Calculated properties

| Formula | Space group | System | Method | Formation energy [eV/atom] | experiment |
|---|---|---|---|---|---|
| BaCo$_2$N$_2$ | #140 | - | r2SCAN | -0.4 | - |
| CuFe(CO$_3$)$_2$ | #2 | - | r2SCAN+U+rVV10 | -1.4 | - |
| Ca$_3$(O$_3$)(SeO$_3$)$_3$ | #1 | - | r2SCAN | -1.6 | CaSeO4 (phase not stated): formation enthalpy = -265.25 kcal/mol (298 K) |
| PdSnGe | #31 | - | PBEsol | -0.3 | - |
| NaIn$_3$ | #221 | - | r2SCAN | -0.2 | - |
| SrGePN$_3$ | #166 | - | r2SCAN | -0.7 | - |
| Fe$_3$VS$_4$ | #9 | - | r2SCAN+rVV10 | -0.7 | - |
| RhSiSe3Cl | Cmc21 | - | r2SCAN+rVV10 | -0.7 | - |
| Ba$_2$MnTaO$_6$ | #139 | - | r2SCAN+U | -3.1 | - |
| Ba$_2$(VO)$_3$(PF$_6$)F$_{12}$ | #155 | - | HSE06 | -3.1 | - |
| α-quartz silicon(IV) oxide | - | - | r2SCAN0 | -3.1 | formation enthalpy = -910.9 kJ/mol (low quartz (α-quartz), 298 K) |
| CuBS2 | P-1 | - | r2SCAN | -0.4 | - |
| HgMoSe2 | P-6m2 | - | r2SCAN+rVV10 | -0.5 | - |
| CuSbTeS | #62 | - | vdW-DF3-opt2 | -0.2 | - |
| Co2GeTe5 | P2/m | - | r2SCAN+rVV10 | -0.2 | - |
| Mg$_4$TaN$_4$ | #2 | - | r2SCAN | -1.1 | - |
| Fe$_6$AlSi | #123 | - | r2SCAN | -0.2 | - |
| Ga$_2$GeO$_5$ | #58 | - | r2SCAN | -1.9 | - |
| AuBO$_2$ | #167 | - | r2SCAN | -1.4 | - |
| BiMoO$_4$ | #15 | no spin | r2SCAN+rVV10 | -1.8 | - |
| diiridium trioxide | #6 | - | r2SCAN | -0.8 | - |
| ZrNbMoS5 | P1 | - | r2SCAN+rVV10 | -1.4 | - |
| CsLiGe$_2$ | #227 | - | r2SCAN | -0.3 | - |
| Cu$_3$Zn$_3$In | #156 | - | r2SCAN | 0.0 | - |
| LuNiGa$_2$S$_5$ | #7 | - | r2SCAN+rVV10 | -1.1 | - |
| MnSnVO$_6$ | #60 | - | r2SCAN+U+rVV10 | -2.1 | - |
| ScHf(CN$_2$)$_2$N | #2 | - | r2SCAN+rVV10 | -1.0 | - |
| Ti$_3$Sb$_4$ | #12 | - | r2SCAN+rVV10 | -0.4 | - |
| La$_2$Ni$_2$O$_5$ | #15 | - | r2SCAN+U | -2.6 | - |
| CdO | P63/mmc | - | r2SCAN+rVV10 | -1.2 | CdO (monteponite, Fm-3m): formation enthalpy = -258.2 kJ/mol |
| Sc$_7$N | #36 | - | r2SCAN | -0.5 | - |
| barium trisulfide | #113 | - | HSEsol | -1.3 | - |